formula  case  functional  ²⁷Al C_Q [MHz]  η  Voronoi spin population of the atom [electrons]  site-projected net spin of s character (PAW sphere) [electrons]  p-orbital spin population in the atom's PAW sphere [electrons]  d contribution to the site's PAW-sphere spin magnetisation [electrons]
AlN  scandium-vacancy pair (ScAl–VAl), charge -1, spin 1, about Cs symmetry, nucleus: Al with 4 N at 1.87 to 1.89 Å, 1.87 Å from the atom with the most spin, mean of 2 alike  HSE06  3.09  0.69  -0.001  -0.003  -0.005  0.004